Simulation summary

HSE06-D3//r2SCAN+rVV10 run on adsorbed C2F4 on alpha-cristobalite SiO2(101), 4.9 single SiOH/nm², coverage 0.61 per nm², reacted: C2HOF4 (with OH from the surface, on Si) (remark: the same calculation in r2SCAN+rVV10 missed its lab check; other products may be lower) finished: ΔE_ads, reactive, from the gas phase (exothermic < 0) = -0.69 eV
r2SCAN+rVV10 run on hexafluorobutadiene adsorbed on Si(100)-(2×1), with one H on each dimer atom, coverage 0.85 per nm², reacted: split into C4F5 (on Si) and F (on Si), 1 C-F bond opened (remark: not checked against measurements; other products may be lower) finished: ΔE_ads, reactive, from the gas phase (exothermic < 0) = -2.51 eV